Simulation summary

We ran optB88-vdW//rev-vdW-DF2 on Mo(CH3C(O)CC(CH3)O)(acac) adsorbed on Mo(110) (acac: acetylacetonate) (remark: the same calculation in rev-vdW-DF2 missed its lab check) and found that its formation energy w.r.t. Mo(s) + CH₄(g) + H₂O(g) + H₂(g) is 5.34 eV.
We ran HSE06 hybrid DFT on the O-site Cl dopant in amorphous InGaZnO (In/Ga/Zn = 3/1/1) (at an O site originally bonded to In at 2.06 Å, In at 2.06 Å, In at 2.17 Å, Fermi level at the conduction band minimum, against ½Cl2 and ½O2) (remark: a learned potential made the glass; not checked against measurements; one site in one model) and found that its formation energy in charge state +1 is 0.92 eV.
We ran HSE06 hybrid DFT on the O-site N dopant in amorphous InGaZnO (In/Ga/Zn = 4/1/1) (at an O site originally bonded to Zn at 2.02 Å, In at 2.16 Å, In at 2.16 Å, In at 2.39 Å, Fermi level at the conduction band minimum, against ½N2 and ½O2) (remark: a learned potential made the glass; not checked against measurements, and a related check on crystals missed; one site in one model) and found that its formation energy in charge state +1 is 5.47 eV and its formation energy in charge state -1 is 4.13 eV.
We ran rev-vdW-DF2 on Ti(HN(CH₃)₂)(NH) adsorbed on a (100)-oriented TiN substrate with a mixed N/Ti terminating layer (remark: this method missed its lab check) and found that its formation energy w.r.t. Ti(s) + CH₄(g) + NH₃(g) + H₂(g) is 1.12 eV.
We ran r²SCAN+rVV10//rev-vdW-DF2 on BO adsorbed on Al/Rh-terminated RhAl(110) (remark: the same calculation in rev-vdW-DF2 missed its lab check) and found that its formation energy E_f with respect to gaseous BH₃, H₂O and H₂ is -2.12 eV.
We ran r²SCAN+rVV10//rev-vdW-DF2 on the SiH₂N(CH₃)₂ adsorbate on W(110) (remark: the same calculation in rev-vdW-DF2 missed its lab check) and found that its energy of formation from CH₄(g), NH₃(g), SiH₄(g) and H₂(g) is -1.32 eV.
When the CH₃NC(CH₃)NCH adsorbate on Rh(111) is calculated with optB88-vdW//rev-vdW-DF2 (remark: the same calculation in rev-vdW-DF2 missed its lab check; some starts fell apart, so it may be short-lived), the formation energy E_f with respect to gaseous CH₄, NH₃ and H₂ is 3.56 eV.
We ran rev-vdW-DF2 on chain-C6 adsorbed on Si-terminated IrSi(011) (axes b < a < c) (chain-C6: a chain of bare carbon atoms) (remark: this method missed its lab check) and found that its formation energy ΔE_f with respect to gaseous CH₄ and H₂ is 11.98 eV.
When adsorbed CH on Si-terminated C54-TiSi₂(111) is calculated with r²SCAN+rVV10//rev-vdW-DF2 (remark: the same calculation in rev-vdW-DF2 missed its lab check), the formation energy ΔE_f with respect to gaseous CH₄ and H₂ is 1.23 eV.
When a substitutional fluorine impurity (F_O) in an amorphous oxide of In and Ga in the atomic ratio 1:2 (at an O site originally bonded to Ga at 1.83 Å, In at 2.06 Å, In at 2.15 Å, Fermi level at the conduction band minimum, against ½F2 and ½O2) is calculated with HSE06 (relaxed in HSE06) (remark: a learned potential made the glass; not checked against measurements; one site in one model), the formation energy in charge state +1 is -0.07 eV and the formation energy in charge state -1 is -0.11 eV.
When F interstitial in amorphous In-Ga-Zn-O (In:Ga:Zn = 4:2:3) (at a site where it rests at charge -1 as a fluoride ion, with F bonded to In at 2.25 Å, In at 2.31 Å, In at 2.46 Å, Fermi level at the conduction band minimum, against ½F2) is calculated with r2SCAN meta-GGA (remark: a learned potential made the glass; not checked against measurements; one site in one model), the formation energy in charge state -1 is -3.22 eV.
We ran r²SCAN+rVV10//rev-vdW-DF2 on atomic O adsorbed on Si-terminated tetragonal MoSi2(112) precovered with 12.1 O per nm² (1.24 nm² cell) (remark: the same calculation in rev-vdW-DF2 missed its lab check on clean surfaces; the surface itself rearranges; the layer rearranges into a higher form than its reference, and a lower one may exist; the layer has a lower arrangement that the search missed; may include a further rebuilding of the surface) and found that its formation energy ΔE_f with respect to gaseous H₂O and H₂ is -0.99 eV and its shift in adsorption energy vs. the clean surface (positive if weaker) is -0.10 eV.
When the O-site Cl dopant in amorphous InGaZnO (In/Ga/Zn = 2/2/1) (at an O site originally bonded to Ga at 1.83 Å, Ga at 1.87 Å, In at 2.19 Å, Fermi level at the conduction band minimum, against ½Cl2 and ½O2) is calculated with HSE06 hybrid DFT (remark: a learned potential made the glass; not checked against measurements; one site in one model), the formation energy in charge state +1 is 3.05 eV and the formation energy in charge state -1 is 3.59 eV.
We ran rev-vdW-DF2 on Al(CH3CH(CH2)CH3)I adsorbed on Al-terminated γ-TiAl(110) (remark: this method missed its lab check; some starts fell apart, so it may be short-lived) and found that its formation energy w.r.t. Al(s) + CH₄(g) + HI(g) + H₂(g) is 0.03 eV.
We ran HISS on an O vacancy near the interface of SiO2 on the polar faces of 4H-SiC (1.7 Å into the amorphous SiO2 from interface 2, the C face, (000-1), of 4H-SiC against SiO2, at a site bonded to 2 Si, Fermi level at the VBM of 4H-SiC, against O2 molecules) (remark: one site in one model; not checked against measurements) and found that its defect formation energy in charge state +2 is 4.08 eV, its defect formation energy in charge state +1 is 5.12 eV, its defect formation energy in charge state 0 is 6.31 eV, its defect formation energy in charge state -1 is 8.99 eV and its defect formation energy in charge state -2 is 12.87 eV.
When B2 adsorbate on TaSi₂(101̄2), Si-terminated is calculated with rev-vdW-DF2 (remark: this method missed its lab check), the formation energy ΔE_f with respect to gaseous BH₃ and H₂ is -1.63 eV.
We ran DD-PBE0 on an interstitial H2 molecule in amorphous InGaZnO4 (cooled at 3 K/ps) (mean over sites beside voids, Fermi level at the conduction band minimum, against H2 gas) (remark: a learned potential made the glass; not checked against measurements) and found that its formation energy of the 0 charge state without dissociation of H₂ is 0.27 eV.
When a substitutional nitrogen impurity (N_O) in an amorphous oxide of Ga and Zn in the atomic ratio 1:5 (mean over sites, Fermi level at the conduction band minimum, against ½N2 and ½O2) is calculated with DD-PBE0 (remark: a learned potential made the glass; not checked against measurements, and a related check on crystals missed), the formation energy in charge state +1 is 6.34 eV and the formation energy in charge state -1 is 3.23 eV.
When the O-site F dopant in amorphous InGaZnO (In/Ga/Zn = 1/3/6) (mean over 3 sites with 1 Ga + 1 Zn around the defect's anion, Fermi level at the conduction band minimum, against ½F2 and ½O2) is calculated with HSE06 hybrid DFT (remark: a learned potential made the glass; not checked against measurements; some of its traps are shallow in r2SCAN, and may ionise in a larger cell), the formation energy in charge state -1 is 0.55 eV.
When CH3N(C)CH3 adsorbed on Al/Co-terminated CoAl(110) is calculated with rev-vdW-DF2 (remark: this method missed its lab check), the formation energy E_f with respect to gaseous CH₄, NH₃ and H₂ is 1.98 eV.
We ran rev-vdW-DF2 on the CH₃C(N)NC(CH₂)CH₂ adsorbate on Cu(111) (remark: this method missed its lab check) and found that its formation energy E_f with respect to gaseous CH₄, NH₃ and H₂ is 6.54 eV.
When F interstitial in amorphous In-Ga-Zn-O (In:Ga:Zn = 1:1:4) (at a site where it rests at charge -1 as a fluoride ion, with F bonded to Zn at 1.96 Å, Zn at 2.03 Å, Fermi level at the conduction band minimum, against ½F2) is calculated with r2SCAN meta-GGA (remark: a learned potential made the glass; not checked against measurements; one site in one model), the formation energy in charge state -1 is -3.07 eV.
When RuCl₂(CO) on I/Ru(0001) at an I precoverage of 4.9 atoms/nm² (1.02 nm² cell) is calculated with RPBE//rev-vdW-DF2 (remark: the same calculation in rev-vdW-DF2 missed its lab check on clean surfaces), the formation energy referenced to solid Ru and gas-phase CH₄, H₂O, HCl and H₂ is 1.66 eV.
When Ir(CH3CH(CH2)CH3)(CO)3 adsorbed on Al/Ir-terminated IrAl(110) is calculated with RPBE//rev-vdW-DF2 (remark: the same calculation in rev-vdW-DF2 missed its lab check), the formation energy w.r.t. Ir(s) + CH₄(g) + H₂O(g) + H₂(g) is 8.29 eV.
When the Mo₂N(001) slab (β phase, Mo/N termination) with Mo(NH₂)(HI)I₃ adsorbed is calculated with r²SCAN+rVV10//rev-vdW-DF2 (remark: the same calculation in rev-vdW-DF2 missed its lab check; the program warned about an electronic state; some starts fell apart, so it may be short-lived), the formation energy w.r.t. Mo(s) + HI(g) + NH₃(g) + H₂(g) is -7.72 eV.
When O interstitial in amorphous In-Ga-Zn-O (In:Ga:Zn = 2:1:1) (at a site where it rests at charge 0 as a peroxide ion, with O bonded to In at 2.25 Å, In at 2.27 Å, In at 2.28 Å, and O bonded to In at 2.15 Å, In at 2.59 Å, Fermi level at the conduction band minimum, against ½O2) is calculated with HSE06 hybrid DFT (remark: a learned potential made the glass; not checked against measurements, and a related check on crystals missed; one site in one model), the formation energy in charge state 0 is 1.13 eV and the formation energy in charge state -2 is -1.36 eV.
When O-vacancy defect near the interface of an amorphous HfO₂ film on amorphous In₃GaZn₂O₈ (0.4 Å into the amorphous HfO2 from interface 1, at a site bonded to 2 Hf + 1 In + 1 Zn, Fermi level at the VBM of amorphous In3GaZn2O8, against O2 molecules) is calculated with HISS (remark: one site in one model; includes a wider rearrangement of the stack; not converged with the cell's size; a lower structure may be missing; not checked against measurements), the defect formation energy in charge state +2 is -0.99 eV.
When CHCHCHC adsorbed on Ni(111) is calculated with r²SCAN+rVV10//rev-vdW-DF2 (remark: the same calculation in rev-vdW-DF2 missed its lab check), the formation energy ΔE_f with respect to gaseous CH₄ and H₂ is 4.82 eV.
When AlH(CH₃) adsorbed on the Al-terminated RuAl(100) surface pre-covered by 16.7 O nm⁻² (1.07 nm² cell) is calculated with r²SCAN+rVV10//rev-vdW-DF2 (remark: the same calculation in rev-vdW-DF2 missed its lab check on clean surfaces; the surface itself rearranges; the layer rearranges into a lower form than its reference; an adsorbed state may be short-lived), the reaction energy for formation from Al(s) and CH₄(g) is -2.84 eV.
We ran optB88-vdW//rev-vdW-DF2 on SiN* on Si-terminated t-WSi₂(112) (remark: the same calculation in rev-vdW-DF2 missed its lab check; the surface itself rearranges) and found that its formation energy E_f with respect to gaseous NH₃, SiH₄ and H₂ is -0.32 eV.
When the O-site N dopant in amorphous InGaZnO (In/Ga/Zn = 5/1/6) (at an O site originally bonded to In at 1.99 Å, In at 2.19 Å, In at 2.20 Å, In at 2.24 Å, Fermi level at the conduction band minimum, against ½N2 and ½O2) is calculated with DD-PBE0 (remark: a learned potential made the glass; not checked against measurements, and a related check on crystals missed; one site in one model), the formation energy in charge state +1 is 5.73 eV and the formation energy in charge state -1 is 3.09 eV.
We ran HSE06 hybrid DFT on a substitutional fluorine impurity (F_O) in an amorphous oxide of In and Zn in the atomic ratio 5:1 (at an O site originally bonded to In at 2.04 Å, In at 2.06 Å, In at 2.08 Å, Fermi level at the conduction band minimum, against ½F2 and ½O2) (remark: a learned potential made the glass; not checked against measurements; one site in one model; the ion has left its site, so it's more like an interstitial near a neutral vacancy; in a larger cell the conduction band may take its electrons) and found that its formation energy in charge state -1 is -0.04 eV.